- RbCu₂I₃ (Pnma, orthorhombic): r2SCAN+rVV10 total magnetic moment per atom 0.00 μB/atom
- AlZr3Si2Se3 (Pmmn): DFT (r2SCAN) total magnetic moment per atom 0.00 μB/atom
- Y4Ga2SiSb (Cmcm): DFT (r2SCAN) (remark: the magnetic order is undecided) total magnetic moment per atom 0.08 μB/atom
- Ti₃Ga₂Sn (Immm, orthorhombic): DFT (r2SCAN) total magnetic moment per atom 0.00 μB/atom
- Ta₂As (P4/nmm, tetragonal): DFT (r2SCAN) total magnetic moment per atom 0.00 μB/atom
- B₂CS (Pmc2₁, orthorhombic): DFT (r2SCAN) total magnetic moment per atom 0.00 μB/atom
- UWC₂ (Pnma, orthorhombic): DFT (r2SCAN) total magnetic moment per atom 0.00 μB/atom
- YNi₂Cu₃ (Imm2, orthorhombic): DFT-PBEsol total magnetic moment per atom 0.00 μB/atom
- Zn2Si5O12 (P2): DFT (r2SCAN) total magnetic moment per atom 0.00 μB/atom
- Cu2CdGeSeS3 (Cm): hybrid DFT (HSE06) total magnetic moment per atom 0.00 μB/atom
- LiCuTe (F-43m, cubic): r2SCAN+rVV10 total magnetic moment per atom 0.00 μB/atom
- GeMoO₅ (P4/n, tetragonal): DFT (r2SCAN) total magnetic moment per atom 0.00 μB/atom
- Cs₂Ba₂₅Ti₂O₂₈ (I4mm, tetragonal): r2SCAN+rVV10 (remark: the magnetic order is undecided) total magnetic moment per atom 0.02 μB/atom
- TcSi₂₄O₄₇ (P1, triclinic): DFT (r2SCAN) (remark: the magnetic order is undecided) total magnetic moment per atom 0.04 μB/atom
- Si (C2/m): DFT (r2SCAN) total magnetic moment per atom 0.00 μB/atom
- PrPd₃Be₂ (C2/m, monoclinic): DFT (r2SCAN) (remark: 4f moments left out) total magnetic moment per atom 0.00 μB/atom
- Cu₂SiS₃ (Imm2, orthorhombic): DFT (r2SCAN) total magnetic moment per atom 0.00 μB/atom
- KAc2Te3 (P63/mmc): r2SCAN+rVV10 total magnetic moment per atom 0.00 μB/atom
- BAs (P4₂/mnm, tetragonal): DFT (r2SCAN) total magnetic moment per atom 0.00 μB/atom
- RbBO₂ (Pnma, orthorhombic): r2SCAN+rVV10 total magnetic moment per atom 0.00 μB/atom
- PdGeS (Pca2₁, orthorhombic): DFT (r2SCAN) total magnetic moment per atom 0.00 μB/atom
- Na₂ThBr₄Cl₂ (P4₂/mnm, tetragonal): r2SCAN+rVV10 total magnetic moment per atom 0.00 μB/atom
- Li₂GaAlS₄ (I-4, tetragonal): hybrid DFT (HSE06) total magnetic moment per atom 0.00 μB/atom
- GeTe (P-31c): optB86b-vdW total magnetic moment per atom 0.00 μB/atom
- Zn₃Ga₁₀Ge₃P₁₆ (P-43n, cubic): DFT (r2SCAN) total magnetic moment per atom 0.00 μB/atom
- SrB₂C₂ (I4/mcm, tetragonal): hybrid DFT (HSE06) total magnetic moment per atom 0.00 μB/atom
- Tl₃VO₄ (Imm2, orthorhombic): r2SCAN+rVV10 total magnetic moment per atom 0.00 μB/atom
- Ac4SbSi2O8Br (P21/m): r2SCAN+rVV10 total magnetic moment per atom 0.00 μB/atom
- Ca17CuMo5ReO36 (P1): DFT (r2SCAN) total magnetic moment per atom 0.00 μB/atom
- Li2PrGe2 (I4/mmm): DFT (r2SCAN) (remark: 4f moments left out) total magnetic moment per atom 0.00 μB/atom
- Hf₃Au₂C₂ (R-3m, rhombohedral): DFT (r2SCAN) total magnetic moment per atom 0.00 μB/atom
- Mo₅Al₁₃ (C2/m, monoclinic): DFT (r2SCAN) (remark: the magnetic order is undecided) total magnetic moment per atom 0.04 μB/atom